1. substitutional C on the Si site with added H near the Si4O5N2/Si(001) interface, 3.5 Å into the Si from interface 1: HSE06 (remark: one site in one model; this method missed its lab check) Et − Ev (+1/0), Si 0.24 eV, Et − Ev (0/-1), Si 1.09 eV
2. interstitial H near the interface of HfSiO4 on Si(001), 0.1 Å into the Si from interface 1, the upper (001) face of Si against HfSiO4, bonded to 1 O at charge +1, bonded to 1 Si at charge -1: HSE06 (remark: one site in one model; includes a wider rearrangement of the stack; not converged with the cell's size; its depth differs with its charge; this method missed its lab check) Et − Ev (+1/-1), Si 1.04 eV, depth of the (+1/-1) transition level below the Si conduction band edge 0.09 eV, thermodynamic charge-state transition energy (+1/-1) measured from the valence band top of amorphous HfSiO4 3.80 eV, trap depth below the conduction band of amorphous HfSiO4, +1/-1 transition 2.10 eV
3. interstitial O near the Si2N2O/Si(001) interface, 4.4 Å into the amorphous Si2N2O from interface 1, bonded to 2 Si at charge 0, bonded to 3 Si at charge -2: HISS (remark: one site in one model; a metastable level in HSE06; not converged with the cell's size; the same calculation in HSE06 missed its lab check) Et − Ev (-1/-2), Si 0.60 eV
4. interstitial H near the SiO2/Si(110) interface, 4.4 Å into the amorphous SiO2 from interface 1, bonded to 1 O at charge +1, bonded to 1 Si at charge -1: r2SCAN (remark: one site in one model; its rebonding leaves an atom further out short of a bond; its depth differs with its charge; the same calculation in HSE06 missed its lab check) Et − Ev (+1/-1), Si 0.21 eV
5. interstitial H near the interfaces of ZrO2 over SiO2 on Si(001), 0.4 Å into the amorphous ZrO2 from interface 2, the first interface of SiO2 with ZrO2, bonded to 1 O at charge +1, bonded to 2 Zr at charge -1: HSE06 (remark: one site in one model; one charge is only metastable; the H stays a proton, with its electrons on the stack's own atoms; its depth differs with its charge; this method missed its lab check) Et − Ev (0/-1), Si -0.38 eV, depth of the (0/-1) transition level below the Si conduction band edge 1.50 eV, thermodynamic charge-state transition energy (0/-1) measured from the valence band top of amorphous SiO2 3.09 eV, trap depth below the conduction band of amorphous SiO2, 0/-1 transition 4.38 eV, thermodynamic charge-state transition energy (0/-1) measured from the valence band top of amorphous ZrO2 2.72 eV, trap depth below the conduction band of amorphous ZrO2, 0/-1 transition 2.34 eV
6. an O vacancy near the interface of Al2O3/SiO2 on Si(001), 2.2 Å into the amorphous SiO2 from interface 3, the second interface of SiO2 with Al2O3, at a site bonded to 1 Al + 1 Si: HISS (remark: one site in one model; a metastable level in HSE06; the same calculation in HSE06 missed its lab check) Et − Ev (+2/+1), Si 0.14 eV
7. Si vacancy near the HfO2/Si(001) interface, 1.6 Å into the Si from interface 2, the lower (001) face of Si against HfO2, at a site bonded to 4 Si: HISS (remark: one site in one model; a metastable level in HSE06; a nearby site is lower; a lower state of another sort isn't counted; includes a wider rearrangement of the stack; not converged with the cell's size; a charge may be bound only by the small cell; the same calculation in HSE06 missed its lab check) Et − Ev (0/-1), Si 0.48 eV
8. near-interface O vacancy in Al2O3/Si(001), 2.3 Å into the amorphous Al2O3 from interface 2, the lower (001) face of Si against Al2O3, at a site bonded to 3 Al: HISS (remark: one site in one model; one charge is only metastable; includes a wider rearrangement of the stack; the same calculation in HSE06 missed its lab check) Et − Ev (+1/0), Si 1.62 eV
9. near-interface N vacancy in Si3N4/Si(111), 2.4 Å into the amorphous Si3N4 from interface 1, at a site bonded to 3 Si: HSE06 (remark: one site in one model; one charge is only metastable; the defect moves or rebonds away from this site; this method missed its lab check) Et − Ev (+1/-1), Si 1.23 eV, depth of the (+1/-1) transition level below the Si conduction band edge -0.11 eV, thermodynamic charge-state transition energy (+1/-1) measured from the valence band top of amorphous Si3N4 2.71 eV, trap depth below the conduction band of amorphous Si3N4, +1/-1 transition 1.73 eV, Et − Ev (0/-1), Si -0.18 eV, depth of the (0/-1) transition level below the Si conduction band edge 1.30 eV
10. V_O near the interfaces of a Hf0.5Zr0.5O2/SiO2 bilayer on Si(001), 0.9 Å into the amorphous SiO2 from interface 2, the first interface of SiO2 with Hf0.5Zr0.5O2, at a site bonded to 1 Si + 1 Zr: TASK (remark: one site in one model; one charge is only metastable; includes a wider rearrangement of the stack; the same calculation in HSE06 missed its lab check) Et − Ev (+2/+1), Si 2.71 eV, Et − Ev (+2/0), Si 1.26 eV